1. AgCuPS4 (I-4): HSE06 density of states within about 0.4 eV of the Fermi energy 0.470 states/eV per atom
2. (11-20) KBiSeTe surface (R3m), slab thickness = 6.6 Å: r2SCAN+D4 theoretical band gap 1.17 eV
3. iron rhodium sulfide (FeRh2S4) (I41/amd), point defect Br_S, 1/16 substitution: AM05 (remark: doubtful: the run may have ended in a false, metastable or unconverged electronic or spin state) near-E_F spin polarization -8.46 %, total spin moment m_s of the cell 2.49 μ_B
4. iron palladium antimonide (Fe2Pd8Sb) (C2/m), (001) surface, slab thickness = 11.8 Å: r2SCAN γ_surf 1.84 J/m²
5. HfZr3O8 (P422): TM conduction-band effective mass 0.93 mₑ
6. Na2MnTeO6 (R3), vanadium replacing manganese, 1/4 substitution: HSE12s theoretical ε(lowest unoccupied) − ε(highest occupied) 3.733 eV, total spin moment m_s of the cell 10 μ_B, maximum local spin moment 2.894 μ_B
7. strontium zinc oxide (Sr2ZnO3) (Pnma): r2SCANh+SOC theoretical largest E_g near the Fermi energy 4.117 eV, theoretical ε(lowest unoccupied) − ε(highest occupied) 4.117 eV
8. Sr-Pd-Au compound Sr2Pd5Au5 (Pmmm), point defect Ag_Au (12-fold site), 1/10 substitution: HSE06 density of states within about 0.4 eV of the Fermi energy 0.244 states/eV per atom
9. Pt3Ni5Ge3Si5 (Cm), point defect Ru_Ni (next to 3 Ge, 3 Ni, 1 Pt and 3 Si), 1/10 substitution: MACE-MPA-0 (machine-learned potential) substitutional energy -0.11 eV
10. (100) Ba2OHI surface (C2/m), slab thickness = 18.2 Å: LDA ionization potential 4.85 eV
11. Hf-Pd-Ag compound Hf2PdAg3 (P4mm), neutral point defect Ag_Hf (next to 9 Ag and 1 Pd), 24-atom simulation cell, with respect to the elemental phases: MACE-MPA-0 (machine-learned potential) defect formation enthalpy ΔH_f 0.64 eV
12. Zn2GeO4 (R-3), Sb substituting for Ge, 1 in 6: r2SCAN+D3(BJ)-ATM substitutional energy 2.87 eV